We ran r²SCAN+rVV10 on rhombohedral magnesium hexafluorogermanate (R-3) (metal: Mg) and found that its reduction limit against Mg is 2.35 V, its capacity for Mg of the first step of reduction is 508 mAh/g, its oxidation limit against Mg is 6.28 V and its capacity for Mg of the first step of oxidation is 254 mAh/g.